Calculated properties

## triclinic C14H10B2Cl4O4 (space group P-1)
DD-RSH-CAM+SOC results
calculated Eg^dir: 5.346 eV